Calculated properties

ordered Mg0.25Zn0.75Se (P-43m), interstitial Ni, alloy with an ordered atomic arrangement by DD-RSH-CAM -> dNN(Ni–Se) at q = +2 2.46 angstrom, dNN(Ni–Se) at q = +1 2.46 angstrom